First-principles data

DD-r2SCAN run on hexagonal La2O3 in P-3m1, Ge on La's site, net spin 1 μB at charge -2 and 0 μB at charge -3 (remark: one charge is never the lowest (negative U); it has rearranged away from the named sites) finished: mass-weighted displacement ΔQ between charge states -2 and -3 = 3.61 amu^½ Å, maximum ionic displacement between the -2 and -3 charge states = 0.20 Å
B3LYP-D4/C-PCM run on intermediate IM2 in the attack of HF on TaO(OH)2-OTaO(OH)2 (a molecular model of Ta2O5) leading to Ta–O cleavage in water, 4 further explicit waters, etchant at 1 mol/L, a path on which the metal first binds the new group; at this point: with the bond whole and a new group other than water on the metal finished: distance between the central Ta and the leaving O = 2.170 Å, internuclear separation R(Ta–F) of the new bond = 1.987 Å, angle between the newly formed bond and the leaving-group bond = 83 degrees
DD-PBE0 on HSE06 geometries run on monoclinic zirconium oxide in P21/c, monoclinic, Mo_Zr defect, charge -1, spin 3/2, about C1 symmetry, nucleus: Mo with 6 O at 2.03 to 2.25 Å, part of the defect and with the most spin (remark: not checked against measurements) finished: ⁹⁵Mo quadrupolar coupling constant CQ = -1.14 MHz
r2SCAN run on In-Ga-Zn oxide (amorphous, 1:1:4 metal atomic ratio), Zn atom (bonded to 5 O at 1.98 to 2.34 Å), defect-free, quenched sample 5 (remark: such values missed their lab check; a learned potential made the glass) finished: ⁶⁷Zn quadrupole coupling C_Q (eQV_zz/h) = 28.9 MHz, asymmetry parameter η of the electric field gradient tensor = 0.48